ordered Ga$_{0.4}$Al$_{0.6}$P in Cm, monoclinic (-0.75% axial strain in the [100] direction) was studied in PBEsol, where its calculated E$_g$ equals 1.4 eV.

TlCu3Se2 in C2/m (-1.5% biaxial strain in the (001) plane) was studied in PBEsol, where its strain energy equals 1.794 meV atom⁻¹ and its ⟨σ$_∥$⟩ (tension positive) equals -1.012 GPa.

SnPdTe$_3$Se in P3m1, trigonal was studied in AM05 (remark: doubtful: it includes the strain energy of another functional's geometry), where its E$_f$ equals -0.2 eV atom⁻¹.

Within HSEsol, an ultrathin sheet of ordered WSSe$_{0.5}$Te$_{0.5}$ (remark: doubtful) is found to have an ionization energy of 5.9 eV.